Simulation summary

At the harmonic transition-state theory on optB88-vdW//rev-vdW-DF2 level, the reaction Si3H8* + I* → SiH3SiH2SiH2* + HI* on Si-terminated TiSi(210) (axes b < c < a) (remark: the same calculation in rev-vdW-DF2 missed its lab check on barriers; an adsorbate has partly split) shows a log10 of the forward rate constant in site⁻¹ s⁻¹ at 200 °C and unit coverages of 0.6, a log10 of the forward rate constant in site⁻¹ s⁻¹ at 300 °C and unit coverages of 2.8, a log10 of the forward rate constant in site⁻¹ s⁻¹ at 400 °C and unit coverages of 4.3 and a log10 of the reverse rate constant in s⁻¹ at 300 °C, per site at unit coverages of 10.5. At the HSE06 (relaxed in HSE06) level, F_O in amorphous In-Ga-Zn-O (In:Ga:Zn = 1:3:6) (at an O site originally bonded to Ga at 1.83 Å, Zn at 1.94 Å, Zn at 1.94 Å, Zn at 2.40 Å, Fermi level at the conduction band minimum, against ½F2 and ½O2) (remark: a learned potential made the glass; not checked against measurements; one site in one model) shows a charged-state formation energy (q = +1) of -0.46 eV and a charged-state formation energy (q = -1) of 0.75 eV. At the harmonic transition-state theory on RPBE//rev-vdW-DF2 level, the reaction CH2NH* → CH2N* + H* on Si-terminated C49-TiSi2(021) (axes a < c < b) (remark: the surface itself rearranges) shows a base-10 logarithm of the forward reaction rate constant in s⁻¹ at 200 °C of 4.1, a base-10 logarithm of the forward reaction rate constant in s⁻¹ at 300 °C of 5.7 and a base-10 logarithm of the forward reaction rate constant in s⁻¹ at 400 °C of 6.9. At the PBEsol level, B_i diffusion in face-centered cubic platinum (path: the lowest for long-range travel) (remark: this method missed its lab check) shows a migration volume (positive if pressure raises the barrier) of 2.6 Å^3, a dE_m/dε for in-plane biaxial strain, (111) plane (ε > 0 in tension, min. over orientations) of -259 meV/%, a strain derivative of the migration barrier for biaxial strain in the (111) plane (tensile positive), maximum over orientations of 38 meV/% and a strain coefficient of the migration energy under uniaxial tension along [100] of -8 meV/%. At the r2SCAN ΔSCF level, a Zn atom (neighbours O at 1.93, 1.94, 1.95 and 2.09 Å; nearest metal Zn at 2.68 Å; 3.91 Å from the defect) at interstitial H (charge +1; as a hydroxyl; nearest metals Zn at 2.4 Å, Zn at 2.5 Å, Zn at 2.6 Å, Zn at 2.6 Å and Zn at 2.7 Å) in amorphous In-Zn-O with In:Zn = 1:5 (remark: not checked against measurements; a learned potential made the glass; includes a lasting rearrangement of the glass; without the cell's charged background, about 0.2 eV higher per unit of positive charge) shows a ΔBE(Zn 2p) relative to the Zn mean in the defect-free film of -0.09 eV. According to one-shot HSE06 on r2SCAN+rVV10 orbitals and geometries, a free-standing (112) film of 8 cation layers cut from tetragonal (P42/nmc) HfO2 (indexed on a 3.6 × 3.6 × 5.2 Å cell, 2×1 cell, bare) (remark: not checked against measurements; it may have no barrier to the lower form; only metastable; the k-mesh can miss a band edge) has a VBM depth below the mean vacuum level of the two faces of 7.17 eV, an E_vac − E_CBM averaged over both faces of 1.74 eV and a calculated E_g (counting any surface states) of 5.43 eV. At the HSE06 level, an O atom (bonded to 2 Si at 1.57 to 1.58 Å with an angle of 156°; 3.8 Å from the defect's centre; 2.8 Å into the amorphous SiO2 from the interface at the Si face (0001) of 4H-SiC) at a Si dangling bond (backed by three C) with added F (charge 0; 0.1 Å into the amorphous SiO2 from the interface at the Si face (0001) of 4H-SiC) in a stack of atomistic model 3 of SiO2 on the basal planes of 4H-SiC (remark: one small model of the interface) shows a ground-state intrinsic atomic orbital charge q_IAO of O of -0.95 e. At the rev-vdW-DF2//r2SCAN+rVV10 level, the etch step (*O)2SiF2 + FNO(g) → (*O)SiF3 + *ONO (FNO breaking the Si-O back bond) on α-quartz SiO2(0001) slab at a geminal hydroxyl coverage of 9.7 OH/nm² (1.44 nm² cell) (remark: not checked against measurements) shows an initial-state adsorption energy E_ad (negative for binding) of -0.39 eV, a ΔE (separated reactants → product) of 0.54 eV and a relative energy of the product at the best site found (separated reactants as zero) of 0.47 eV.